GGA-PBE run on Ag2NiSn (Pm) finished: D(E) averaged from about 0.2 eV below to about 0.2 eV above EF = 0.406 states/eV per atom
Tersoff (force field) run on Ge3Si13 (Pm), +1.5% biaxial strain in the (001) plane finished: atomic volume = 21 Å^3/atom
PET-MAD-S 1.6 (machine-learned potential) run on NbHf3C2N2 (Cm, monoclinic) finished: minimum optical phonon frequency ω_min at the Γ point (imaginary modes negative) = 118.0 1/cm
r2SCAN meta-GGA run on VLuS4 (I4_1/amd, tetragonal), -1% [110] uniaxial strain finished: conduction-band effective mass = 0.60 m_e
r2SCAN meta-GGA run on ZrGe (Fm-3m, cubic) finished: atomic volume = 21 Å^3/atom
GGA-PBE run on InZn2LiTe4 (I-42m, tetragonal), at 0.5 gigapascals finished: atomic volume = 31 Å^3/atom
GGA-PBEsol run on Co2Fe3 (Fmmm, orthorhombic) finished: cell parameter a = 2.784 Å, b-axis length = 3.945 Å, c = 19.77 Å, density ρ = 8.731 g cm⁻³, average nearest-neighbor distance = 2.407 Å
PBE+D3(BJ) run on PtSnS4 (P3m1, trigonal) finished: second-order elastic constant C33 = 33.01 GPa, second-order elastic constant C44 = 12.55 GPa, Poisson's ratio (Hill) = 0.246